First-principles data

- C5H4CdN2O5 in P21/c: r²SCAN+rVV10 shifted to the HSE06 gap long-wavelength refractive index 1.81, optical dielectric constant 3.29, refractive index n (λ = 589 nm) 1.86, zero-frequency electronic birefringence Δn(0) 0.381, refractive-index anisotropy at 589 nm 0.433, νd 25
- monoclinic AgPS3 in C2/m, #12: r²SCAN shifted to the HSE06 gap long-wavelength refractive index 2.40, optical dielectric constant 5.77, refractive index n (λ = 589 nm) 2.57, zero-frequency electronic birefringence Δn(0) 0.222, refractive-index anisotropy at 589 nm 0.292, direct absorption onset at α = 1 μm⁻¹ 2.67 eV
- Pb2HgO2Br2 in C2/m: r²SCAN+rVV10 shifted to the HSE06 gap long-wavelength refractive index 2.32, optical dielectric constant 5.38, refractive index n (λ = 589 nm) 2.44, zero-frequency electronic birefringence Δn(0) 0.106, refractive-index anisotropy at 589 nm 0.124, νd 15
- alpha-GaF3: r²SCAN shifted to the HSE06 gap long-wavelength refractive index 1.46, optical dielectric constant 2.12, refractive index n (λ = 589 nm) 1.46, zero-frequency electronic birefringence Δn(0) 0.000, refractive-index anisotropy at 589 nm 0.001, νd 100 [measured: refractive index 1.457 (at 589 nm, only one index listed)]
- monoclinic K3Ba2AmO6 in C2/m, #12: r²SCAN shifted to the HSE06 gap long-wavelength refractive index 1.87, optical dielectric constant 3.50, refractive index n (λ = 589 nm) 1.92, zero-frequency electronic birefringence Δn(0) 0.071, refractive-index anisotropy at 589 nm 0.086, direct absorption onset at α = 1 μm⁻¹ 2.77 eV
- Cs3AmF7 in Cm: r²SCAN shifted to the HSE06 gap long-wavelength refractive index 1.50, optical dielectric constant 2.24, refractive index n (λ = 589 nm) 1.51, zero-frequency electronic birefringence Δn(0) 0.016, refractive-index anisotropy at 589 nm 0.018, νd 56
- monoclinic Rb3NdTm2Te6 in C2/m, #12: r²SCAN+rVV10 shifted to the HSE06 gap long-wavelength refractive index 2.47, optical dielectric constant 6.09, refractive index n (λ = 589 nm) 2.75, zero-frequency electronic birefringence Δn(0) 0.155, refractive-index anisotropy at 589 nm 0.279, direct absorption onset at α = 1 μm⁻¹ 2.85 eV
- triclinic C18H14N4O6Zn in P-1, #2: r²SCAN+rVV10 shifted to the HSE06 gap long-wavelength refractive index 2.09, optical dielectric constant 4.35, refractive index n (λ = 589 nm) 2.49, zero-frequency electronic birefringence Δn(0) 1.012, refractive-index anisotropy at 589 nm 1.730, direct absorption onset at α = 1 μm⁻¹ 2.26 eV
- hexagonal Zn2Ti3O8 in P6_3mc, #186: r²SCAN shifted to the HSE06 gap long-wavelength refractive index 2.20, optical dielectric constant 4.82, refractive index n (λ = 589 nm) 2.27, zero-frequency electronic birefringence Δn(0) 0.197, refractive-index anisotropy at 589 nm 0.218, νd 22
- orthorhombic FeTeS in Pmn2_1, #31: r²SCAN shifted to the HSE06 gap long-wavelength refractive index 3.80, optical dielectric constant 14.5, refractive index n (λ = 589 nm) 5.00, zero-frequency electronic birefringence Δn(0) 0.378, refractive-index anisotropy at 589 nm 0.716, direct absorption onset at α = 1 μm⁻¹ 2.12 eV
- KBiCl4 in C2/c: r²SCAN shifted to the HSE06 gap+SOC long-wavelength refractive index 1.87, optical dielectric constant 3.48, refractive index n (λ = 589 nm) 1.94, zero-frequency electronic birefringence Δn(0) 0.050, refractive-index anisotropy at 589 nm 0.051, νd 14
- triclinic PbMnSn2Cl8 in P-1, #2: r²SCAN+U+rVV10 shifted to the HSE06 gap long-wavelength refractive index 2.06, optical dielectric constant 4.23, refractive index n (λ = 589 nm) 2.14, zero-frequency electronic birefringence Δn(0) 0.058, refractive-index anisotropy at 589 nm 0.061, νd 17
- scheelite-type BaWO4: r²SCAN shifted to the HSE06 gap long-wavelength refractive index 1.88, optical dielectric constant 3.52, refractive index n (λ = 589 nm) 1.91, zero-frequency electronic birefringence Δn(0) 0.020, refractive-index anisotropy at 589 nm 0.022, νd 42 [measured: refractive index 1.84 (tetragonal, at 1064 nm)]
- Rb2Pb3Cl8 in C2/m: r²SCAN shifted to the HSE06 gap+SOC long-wavelength refractive index 1.82, optical dielectric constant 3.31, refractive index n (λ = 589 nm) 1.88, zero-frequency electronic birefringence Δn(0) 0.026, refractive-index anisotropy at 589 nm 0.031, νd 19
- cubic Hg3MnTe4 in P-43m, #215: r²SCAN+rVV10 shifted to the HSE06 gap long-wavelength refractive index 3.21, optical dielectric constant 10.3, refractive index n (λ = 589 nm) 3.82, direct absorption onset at α = 1 μm⁻¹ 0.84 eV, theoretical absorption edge offset above Eg 0.04 eV, direct absorption onset at α = 10 μm⁻¹ 1.95 eV
- orthorhombic HfNAt in Pmmn, #59: r²SCAN shifted to the HSE06 gap+SOC long-wavelength refractive index 2.55, optical dielectric constant 6.52, refractive index n (λ = 589 nm) 2.75, zero-frequency electronic birefringence Δn(0) 0.387, refractive-index anisotropy at 589 nm 0.569, direct absorption onset at α = 1 μm⁻¹ 2.70 eV